Ag1 O7 Sc1 V2 in C2, monoclinic by DFT-r2SCAN => optical permittivity ε_opt 4.59, lattice contribution to the static dielectric constant 9.65, refractive index 2.14, optical anisotropy Δn 0.128, optical reflectivity at photon energies below Eg 0.132, high-frequency polarizability α∞ 19.5 Å³ per formula unit
ErSCl in Pmmn, holes by DFT-HSE06 => absolute Seebeck coefficient S(T = 600 K) at doping level N = 1e+18 cm⁻³ 653 μV K⁻¹, absolute Seebeck coefficient S(T = 600 K) at doping level N = 1e+19 cm⁻³ 455 μV K⁻¹, absolute Seebeck coefficient S(T = 600 K) at doping level N = 1e+20 cm⁻³ 260 μV K⁻¹, absolute Seebeck coefficient S(T = 600 K) at doping level N = 1e+21 cm⁻³ 87 μV K⁻¹
Ag1 Hg2 In1 Se4 in Cm, monoclinic, hole carriers by r²SCAN+SOC (remark: The undoped crystal's own electrons and holes change the coefficient by 10 μV/K or more up to 10¹⁹ per cm³ at 300 K, up to 10²⁰ at 600 K and up to 10²⁰ at 900 K, and the second set's often at heavier doping and lower temperature too. Those values, of which some even have their sign reversed, hang on the gap, and on giving electrons and holes the same relaxation time. r2SCAN usually makes a gap too narrow. HSE06 gives these bands a gap of 0.23 eV) => peak relaxation-time-normalized power factor at room temperature 6.6 ×10¹⁰ W/(m K² s), peak relaxation-time-normalized power factor at 600 K 15 ×10¹⁰ W/(m K² s), peak relaxation-time-normalized power factor at 900 K 22 ×10¹⁰ W/(m K² s)
Bi(SeO3)Cl in P212121 by DFT-r2SCAN (remark: without LO-TO splitting) => maximum zone-center phonon frequency (no LO-TO splitting) 805 cm^-1
monoclinic SiP2O7 in P21/c by DFT-r2SCAN => silicon phonon band centre 504 cm^-1, phosphorus phonon band centre 675 cm^-1, oxygen phonon band centre 576 cm^-1
Cd1 Ge2 Tm2 in P4/mbm, tetragonal by DFT-HSE06 => thermopower S (undoped, a direction, 300 K) 6 μV K⁻¹, thermopower S (undoped, a direction, 600 K) 14 μV K⁻¹, thermopower S (undoped, a direction, 900 K) 22 μV K⁻¹, intrinsic Seebeck coefficient along the c axis at room temperature -8 μV K⁻¹, intrinsic Seebeck coefficient along the c axis at 600 K -14 μV K⁻¹, intrinsic Seebeck coefficient along the c axis at 900 K -17 μV K⁻¹
Al1 As1 O6 V1 in P42nm, tetragonal, T = 300 K by r²SCAN+U => median MFP of heat-carrying phonons 71 nm, median phonon group velocity (heat-carrying modes) 5.0 km/s, median lifetime of heat-carrying phonons 11 ps
Cu2 F2 S1 Se1 Sr2 in P4mm, tetragonal by DFT-r2SCAN => average volume per atom 17 A^3/atom